According to BEEF-vdW, a (100)-oriented surface of AlGaCu (#129) (10.2 Å thick film) (remark: doubtful) has a D(E) averaged from about 0.2 eV below to about 0.2 eV above E_F of 0.286 states/eV per atom.